DFT results

a single Pd adatom on bare monoclinic ZrO2(-111)
functional: r2SCAN+rVV10
d(ad–O), shortest, most stable site: 2.25 Å
z_ad − z_top(clean) at the lowest-energy site: 0.59 Å
q_Bader at the most stable adsorption site: 0.08 e
unsigned Hirshfeld spin moment of the adatom in its ground-state adsorption site: 0.00 Bohr magnetons

Pd single adatom on wurtzite-structure ZnO (10-10), no adsorbates
functional: r2SCAN+rVV10
shortest interatomic distance to O at the top of the lowest hopping barrier: 2.45 Å
adatom height at the transition state of the easiest hop, relative to the clean surface's outermost atom: 1.34 Å
Bader partial charge at the lowest-barrier hop's transition state: 0.08 e
magnitude of the adatom's Hirshfeld magnetic moment (spin only) at the easiest hop's transition state: 0.00 Bohr magnetons